1. F-passivated Si(111) (one F per top-layer Si), recoil ejection of Si from the surface, Si given momentum along the outward surface normal, 4 Si-Si bonds to the rest of the surface, Δz = 2.36 Å below the highest atom, 1.15 nm² cell, 0 K: r2SCAN molecular dynamics (remark: this method missed its lab check on differences between elements' cohesive energies; from the kinematics of one elastic head-on hit from behind, so not a sputtering threshold) min. He ion impact energy for threshold recoil 29.0 eV, min. Ne ion impact energy for threshold recoil 13.0 eV, min. Ar ion impact energy for threshold recoil 13.1 eV, min. Kr ion impact energy for threshold recoil 16.8 eV, min. Xe ion impact energy for threshold recoil 21.8 eV, electron energy at which the maximum energy transfer T_max equals the threshold recoil energy 142 keV
2. amorphous HfO2 with 6.7 OH per nm², then modified (added HF: 0.8 per nm²), recoil ejection of F from the surface, PKA: F with 1 F–Hf bond to the surface, depth from topmost atom: 0.48 Å, direction: outward normal, cell: 1.19 nm², temperature: 0 K: r2SCAN molecular dynamics (remark: not checked against measurements; the fragment may still share charge with the slab where its flight was stopped; a learned potential made the glass; from the kinematics of one elastic head-on hit from behind, so not a sputtering threshold) min. He ion impact energy for threshold recoil 14.8 eV, min. Ne ion impact energy for threshold recoil 8.51 eV, min. Ar ion impact energy for threshold recoil 9.73 eV, min. Kr ion impact energy for threshold recoil 14.1 eV, min. Xe ion impact energy for threshold recoil 19.2 eV, electron energy at which the maximum energy transfer T_max equals the threshold recoil energy 68.9 keV
3. (2×1)-reconstructed germanium (100) surface with one hydrogen atom bonded to each dimer atom, recoil ejection of H from the surface, primary knock-on atom H in the topmost position, 1 H–Ge bond to the slab, directed along the normal toward vacuum, 1.28 nm² cell, 0 K: r2SCAN molecular dynamics (remark: this method missed its lab check on differences between elements' cohesive energies; from the kinematics of one elastic head-on hit from behind, so not a sputtering threshold) min. He ion impact energy for threshold recoil 5.01 eV, min. Ne ion impact energy for threshold recoil 17.8 eV, min. Ar ion impact energy for threshold recoil 33.6 eV, min. Kr ion impact energy for threshold recoil 68.6 eV, min. Xe ion impact energy for threshold recoil 107 eV, electron energy at which the maximum energy transfer T_max equals the threshold recoil energy 1.48 keV
4. (110)-oriented aluminum with 1.1 × 10¹⁴ oxygen atoms/cm² added to its bare surface, recoil ejection of O from the surface, O recoil perpendicular to and away from the surface, outermost site, 3 O–Al surface bonds, cell area 0.90 nm², 0 K: r2SCAN molecular dynamics (remark: this method missed its lab check on differences between elements' cohesive energies; from the kinematics of one elastic head-on hit from behind, so not a sputtering threshold) min. He ion impact energy for threshold recoil 13.8 eV, min. Ne ion impact energy for threshold recoil 8.96 eV, min. Ar ion impact energy for threshold recoil 10.8 eV, min. Kr ion impact energy for threshold recoil 16.4 eV, min. Xe ion impact energy for threshold recoil 22.8 eV, electron energy at which the maximum energy transfer T_max equals the threshold recoil energy 60.8 keV
5. (-111) facet of monoclinic ZrO2, bare before replacement of O by 2 Cl at 3.0 nm⁻², recoil ejection of Zr from the surface, out-of-plane outward kick to Zr, surface bonds 4 Zr-O and 2 Zr-Cl, 2.35 Å below the highest atom, 1.33 nm² cell, T 0 K: r2SCAN molecular dynamics (remark: not checked against measurements; may be off, as the trajectory didn't conserve energy well; the free atom's calculated spin isn't the real one's; it probably has to squeeze past another atom; from the kinematics of one elastic head-on hit from behind, so not a sputtering threshold) min. He ion impact energy for threshold recoil 125 eV, min. Ne ion impact energy for threshold recoil 34.0 eV, min. Ar ion impact energy for threshold recoil 23.8 eV, min. Kr ion impact energy for threshold recoil 20.2 eV, min. Xe ion impact energy for threshold recoil 20.8 eV, electron energy at which the maximum energy transfer T_max equals the threshold recoil energy 546 keV
6. initially bare Mo(110), then modified (added N: 4.8 per nm²), recoil ejection of Mo from the surface, kick along the outward normal to the Mo atom, which has 10 Mo-Mo and 2 Mo-N bonds to the surface and lies 0.94 Å below the highest atom, 0.84 nm² cell at 0 K: r2SCAN molecular dynamics (remark: this method missed its lab check on differences between elements' cohesive energies; it probably has to squeeze past another atom; from the kinematics of one elastic head-on hit from behind, so not a sputtering threshold) min. He ion impact energy for threshold recoil 66.2 eV, min. Ne ion impact energy for threshold recoil 17.7 eV, min. Ar ion impact energy for threshold recoil 12.3 eV, min. Kr ion impact energy for threshold recoil 10.2 eV, min. Xe ion impact energy for threshold recoil 10.4 eV, electron energy at which the maximum energy transfer T_max equals the threshold recoil energy 335 keV